hexagonal gallium mononitride, Zn_Ga–In_Ga, charge 0, spin 1/2, about Cs symmetry, nucleus: Zn with 4 N at 1.98 to 2.13 Å, part of the defect, 2.13 Å from the atom with the most spin by r²SCAN on HSE06 geometries (remark: the isotropic part lacks core polarization) -> isotropic part of the zinc-67 hyperfine coupling -31.7 MHz, axial hyperfine parameter b(⁶⁷Zn) (where A∥ = a + 2b) 5.70 MHz
aqueous cleavage of the Ti-N bond of Ti(OH)3-NHTi(OH)3 (a cluster model of the oxidised surface of a nitride of Ti) by oxalic acid, extra explicit waters: 3, etchant: 1 M, path: new group binds to the metal first by ωB97M-V/SMD//B3LYP-D4 (remark: this method missed its lab check; includes the metal's uptake of water; the metal may hold too few waters; forms with a further bridge, which can be much lower, were left out) -> product-complex free energy at 25 °C, referenced to the free reactants -165.5 kJ/mol
bare (101) surface of anatase TiO2, Si atom (bonded to 3 H and N) of intact adsorbed SiH3(NiPr2), surface concentration Γ = 0.86 nm⁻² by r²SCAN ΔSCF on r²SCAN+rVV10 geometries (remark: not checked against measurements) -> ΔBE(Si 2p3/2) vs. Si bonded to 3 H and N in SiH3(NiPr2)(g) -0.14 eV, silicon 2p3/2 initial-state core-level shift relative to Si bonded to 3 H and N in gaseous SiH3(NiPr2) 1.06 eV, final-state part of the Si 2p3/2 binding-energy shift vs. Si bonded to 3 H and N in gas-phase SiH3(NiPr2) -1.20 eV
reaction ScCp2Cl* → Sc(cyclo[CCHCHCHCH])CpCl* + H* on Al/Sc-terminated Al3Sc(111) precovered with 2.5 (Cp) per nm², periodic surface cell of 2.03 square nanometres by RPBE//rev-vdW-DF2 (remark: an adsorbed state may be short-lived; the surface itself rearranges) -> activation barrier relative to the adsorbed reactant 2.15 eV
Al-adatom-stabilized clean AlN(000-1)-(2×2) surface, reaction NH2N(CH3)2(g) → NH2* + N(CH3)2* (dissociative adsorption; NH2 goes to the N rest atom and N(CH3)2 to the Al adatom) at an adatom and the nearest rest atom (bare Al and bare N), 1.00 nm² simulation cell by r²SCAN+rVV10 (remark: not checked against measurements) -> adsorption energy before reaction (negative if bound) -2.50 eV
interstitial H near the interface of amorphous HfO2 on amorphous Al2O3, 1.1 Å into the amorphous Al2O3 from interface 1, bonded to 1 O at charge +1, bonded to 1 Al + 1 Hf at charge -1, Fermi level at the VBM of amorphous HfO2, against H2 molecules by HISS (remark: one site in one model; its depth differs with its charge; not checked against measurements) -> formation energy, charge state +1 -3.56 eV
GaSb (F-43m) at a substitutional Te doping level of 5.5×10²⁰ cm⁻³ (Sb-site dopant fraction x = 3.12%), ordered neutral dopants, r2SCAN+rVV10 lattice parameters of the pristine host, spin-orbit coupling neglected by DFT-r2SCAN (remark: not checked against measurements) -> E_F − E_C (rigid-band approximation, undoped host at the same electron concentration) 0.544 eV, DOS at the Fermi level in the rigid-band approximation (undoped host, same electron density) 3e+21 per eV per cm³
Mo(110) (clean), band of the symmetric C-H stretch of CH3 bonded to O (one mode per cell) at the reacting site before the step OMe* + H* → MeOH (earlier: MeOH dissociates at a bond to H), slab model with a cell area of 1.1 nm² by DFT-PBEsol (remark: not checked against measurements) -> IR intensity per cell with the field normal to the surface 17 km/mol